Computed values

Q: What does r2SCAN+rVV10 give for the reaction N-H* + Mn(iPr-amd)2 → N-Mn(iPr-amd)* + HiPr-amd (first ligand exchange; iPr-amd = N,N'-diisopropylacetamidinato) on β-Si₃N₄(0001) with 6.0 surface NH₂ and 6.0 surface NH species per square nanometre (1.50 nm² cell)?
A: The q_Bader of the reacting H atom at the TS is 0.52 e and the q_Bader of the reacting Mn atom at the TS is 1.42 e.

Q: What does r2SCAN+rVV10 give for the reaction O-H* + ZnEt2 → O-ZnEt* + C2H6 (first ligand exchange) on hydroxylated α-Al₂O₃(0001) (5.1 terminal OH nm⁻², 5.1 bridging OH nm⁻²) (1.37 nm² cell) (remark: charges from the smooth valence density)?
A: The QTAIM charge on the reacting H atom at the transition state is 0.47 e, the QTAIM charge on the reacting Zn atom at the transition state is 0.90 e and the QTAIM charge on the reacting C atom at the transition state is -0.47 e.